First-principles data

| Compound | Space group | System | Theory | Unit cell dimension a [Å] | b-axis length [Å] | Cell length c [Å] | Doped-site bond distance d_avg, averaged over the 6 nearest neighbours [Å] | ΔV_atom/V_atom [%] |
|---|---|---|---|---|---|---|---|---|
| orthorhombic Nb3CN2 | Amm2, orthorhombic | vanadium replacing niobium (next to 6 N), 16.7% V | DFT (r2SCAN) | 2.829 | 2.960 | 15.35 | 2.184 | -3.163 |